dissociation of adsorbed cyclo[CH2CH2CHCHCHCHCHCH] into adsorbed cyclo[CH2CHCHCHCHCHCHCH] and adsorbed H on the Al/Cu-terminated η2-CuAl(001) slab (axis convention b < c < a) | r2SCAN+rVV10//rev-vdW-DF2 (remark: not checked against measurements) | reaction energy relative to isolated adsorbed species, without coadsorbate interactions: 0.48 eV
amorphous InGaZnO4, reaction In-O + HCl → In-Cl + H-O of one molecule with one In-O bond, mean over 3 typical bonds | r2SCAN+rVV10 (remark: this method missed its lab check on reaction energies; a learned potential made the glass; the search is unsure in glasses with a metal; at some sites the attacked bond doesn't fully break) | energy of the product minus that of the free molecule plus the empty glass: 0.82 eV
the reaction CH3OH* → CH2OH* + H* on Ru(10-15) precovered with 1.2 dmpd per nm², 1.69 nm² cell, dmpd: 2,4-dimethylpentadienyl | optB88-vdW//rev-vdW-DF2 (remark: not checked against measurements) | reaction energy relative to isolated adsorbed species, without coadsorbate interactions: -0.36 eV
reaction PtF6* + Al* → PtF5* + AlF* on the Pt(111) surface | rev-vdW-DF2 (remark: this method puts whole depositions too far uphill) | reaction energy relative to isolated adsorbed species, without coadsorbate interactions: -3.09 eV